Computed values

a mean-field microkinetic model on RPBE//rev-vdW-DF2 (worse than guessing on published processes) gives Mo growth on Mo(321) by thermal ALD with alternating Mo(N(CH₃)₂)4 and O₂ pulses (doses: 10 Pa for 2 s then 100 Pa for 10 s, with 5 s purges) (remark: this model missed its lab check; every site acts as a step edge in the model; the model has no sink for the precursor's carbon, so any that stays limits growth; saturation is unsure, as dense layers rebuild the surface; no growth of Mo, with solid Mo4O11 favoured; that may be false, as this functional puts deposition too far uphill) a net Mo GPC at 100 °C of 0.00 atoms/nm², a net Mo GPC at 200 °C of 0.00 atoms/nm², a net Mo GPC at 300 °C of 0.00 atoms/nm² and a net Mo GPC at 400 °C of 0.00 atoms/nm².